r²SCAN run on excess Li atom in non-crystalline Cu50Ta50, relaxed from the largest voids, mean over sites (remark: a learned potential made the glass) finished: Bader charge of Li at its equilibrium site = 0.81 e, Li Bader volume at the local minimum = 2.7 Å^3, local moment on the Li atom at its resting site = 0 μ_B, d_min(Li–X) at rest, X = any neighbouring atom = 2.23 Å
r²SCAN run on wurtzite AlN, Li_Al–Y_Al center, charge -2, atom: Li with 4 N at 1.99 to 2.12 Å, part of the defect finished: ground-state Bader charge of Li = 0.83 e
r²SCAN run on excess Li atom in non-crystalline Ru37Ta37N26, relaxed from the largest voids, mean over sites (remark: a learned potential made the glass) finished: Bader charge of Li at its equilibrium site = 0.85 e, Li Bader volume at the local minimum = 2.7 Å^3, local moment on the Li atom at its resting site = 0 μ_B, d_min(Li–X) at rest, X = any neighbouring atom = 1.92 Å
r²SCAN run on alpha-GaN, P_N–Li_i center, charge +1, atom: Li with 3 N at 1.98 to 1.99 Å, 6 Ga at 2.34 to 2.45 Å and 1 P at 2.54 Å, part of the defect finished: ground-state Bader charge of Li = 0.81 e
r²SCAN run on Cu (Fm-3m), decohesion at a (100) layer of lithium atoms substituting for copper, 3.92 Li per nm² or 1 per 4 primitive cells of the plane, neutral cell, cut between atomic planes 1.79 Å apart, with Li on the relaxed surface after cleaving finished: Bader charge on Li = 0.87 e, nearest Li–Cu separation = 2.588 Å, height h_Li above the highest host surface atom = 0.51 Å
r²SCAN run on an extra Li atom in amorphous Ti47N33O20, relaxed from the largest voids, mean over sites (remark: a learned potential made the glass) finished: Bader charge of Li at its equilibrium site = 0.87 e, Li Bader volume at the local minimum = 2.9 Å^3, local moment on the Li atom at its resting site = 0 μ_B, d_min(Li–X) at rest, X = any neighbouring atom = 1.90 Å
r²SCAN run on beta-Ga2O3 (C2/m), Al on Ga's site next to Li on Ga's site, charge -2, on the Ga site with 6 O at 1.94 to 2.07 Å, atom: Li with 6 O at 1.97 to 2.29 Å, part of the defect finished: ground-state Bader charge of Li = 0.87 e